Crystal & Space group & Theory & Result \\
\hline
γ′-Fe3PdN & - & r2SCAN meta-GGA & bulk modulus K 206 GPa \\
stibnite antimony(III) sulfide & - & r²SCAN+rVV10 & net magnetization 0.00 Bohr magnetons per atom \\
CuIn3Sb2Te2 & No. 115 & r2SCAN meta-GGA & net magnetization 0.00 Bohr magnetons per atom \\
InSiS3 & No. 162 & AFQMC on cohesion (against r²SCAN) & ΔE_coh (AFQMC − DFT) 0.11 eV/atom \\